Calculations on GaIn$_{2}$PAs$_{2}$ (P3m1) with optB88-vdW yield an average volume per atom of 26.5 Å³/atom.